First-principles data

crystal & symmetry & functional & remark & lowest plasmon energy ħω_p (highest-conductivity or averaged polarization) [eV] \\
\hline
RhYGe2 & Cmcm & r2SCAN, for the best-conducting or the mean polarisation & above a zero of ε1 at 3.11 eV that is too damped to count & 16.50 \\